hexagonal Hf1 Mo1 N2 [P$\bar{6}$m2, no. 187], 15 GPa by rev-vdW-DF2 -> density of states within about 0.2 eV of the Fermi energy 0.300 states/eV per atom, mean magnitude of the group velocity on the Fermi surface 2.546 10⁵ m/s